Simulation summary

harmonic transition-state theory on r2SCAN+rVV10//rev-vdW-DF2 run on reaction Ru(cymene)(tmm)* + O* → Ru(cymene)* + CH2C(CH2)CH2O* on Ru(0001) precovered with 7.5 O per nm², 1.59 nm² cell, cymene: p-cymene, tmm: trimethylenemethane (remark: the same calculation in rev-vdW-DF2 missed its lab check on clean surfaces' barriers; only an estimate, as no saddle converged; may be too fast, as any rise to the separated fragments isn't counted) finished: log10 k_fwd (s⁻¹ per site, unit coverages) at 200 °C = 5.3, log10 k_fwd (s⁻¹ per site, unit coverages) at 300 °C = 6.6, log10 k_fwd (s⁻¹ per site, unit coverages) at 400 °C = 7.5